DyTaN$_2$ (No. 62)
functional: r2SCAN
fraction of the positive contribution to thermal expansion canceled by modes with negative Grüneisen parameters at 300 K (r2SCAN): 0.00 %
α$_V$/3 at 300 K (r2SCAN, full QHA): 6.3 ×10⁻⁶ K⁻¹

C15 yttrium dialuminide
functional: r2SCAN
fraction of the positive contribution to thermal expansion canceled by modes with negative Grüneisen parameters at 300 K (r2SCAN): 0.00 %
α$_V$/3 at 300 K (r2SCAN, full QHA): 11.1 ×10⁻⁶ K⁻¹